1. hydroxylated m-HfO2(-111) slab with 2.3 singly coordinated and 2.3 bridge-bonded OH groups per nm² of surface, surface Hf atom (bonded to 6 O and H; 1.6 Å below the adsorbate-free surface's top heavy atom; one of 2 alike) beside intact adsorbed SiH4, at a coverage of 0.76/nm²: r2SCAN on r2SCAN+rVV10 geometries ground-state q_Bader(Hf) 2.60 e, Bader atomic charge q(Hf) in the core-hole final state, hole charge counted 2.70 e, difference between the highest and lowest initial-state Hf 4f7/2 shifts of like atoms 0.07 eV